With r2SCAN ΔSCF on r2SCAN+rVV10 geometries, we obtain for a surface Ta atom (bonded to 3 N, and to 2 C and 2 O of the adsorbate; 0.1 Å above the adsorbate-free surface's top heavy atom) beside reacted Mo(CO)6 (split into C5MoO5 (on Ta) and CO (on Ta)) on bare θ-TaN(0001), ending in Ta (θ = 1.12 nm⁻²) (remark: its lab check passed, but had no case like this; the surface is metastable, as it has a lower form; other products may be lower) a Ta 4f7/2 CLS relative to the substrate component of -0.27 eV, an initial-state part of BE(Ta 4f7/2) − BE(substrate Ta 4f7/2) of 0.10 eV and a ΔBE_final(Ta 4f7/2) vs. substrate peak of -0.37 eV.